1. Au$_2$HgScSi$_2$ (space group P$\bar{6}$m2, hexagonal), +4.5% biaxial strain in the (0001) plane: DFT-HSE06 volume 19.1 Å³/atom
2. Ge$_2$Se$_5$Sn$_4$Te (space group P3m1, trigonal), -0.5% biaxial strain in the (11-20) plane: N12 volume 26.3 Å³/atom